With DD-PBE0 on HSE06 geometries, we obtain for the Hf–Ca complex (Hf_Al–Ca_Al) in wurtzite aluminium nitride (charge +1, spin 1/2, about C1 symmetry, nucleus: N with 4 Al at 1.85 to 1.90 Å, 2.76 Å from the atom with the most spin) an isotropic hyperfine parameter A_iso of ¹⁴N of 4.38 MHz, a ¹⁴N anisotropic hyperfine constant b (A∥ = a + 2b) of 3.82 MHz, a ¹⁴N nuclear quadrupole coupling constant of -0.09 MHz and a Voronoi spin population of the atom of 0.066 electrons.
Calculations on the vacancy–O complex (V_N–O_N) in wurtzite gallium mononitride (charge +1, spin 1/2, about Cs symmetry, nucleus: N with 4 Ga at 1.94 Å, 4.83 Å from the atom with the most spin, mean of 2 alike) with r²SCAN on HSE06 geometries (remark: in a test radical the isotropic part was over 25% off the all-electron value) yield an isotropic hyperfine parameter A_iso of ¹⁴N of 17.7 MHz and a ¹⁴N anisotropic hyperfine constant b (A∥ = a + 2b) of 2.00 MHz.